{"compound": "TaRuRhCo", "space_group": "Pmmm", "system": "+3% uniaxial strain along [010], other dimensions held", "method": "DFT-PBEsol", "remark": "without LO-TO splitting", "top zone-centre optical mode [cm^-1]": 214}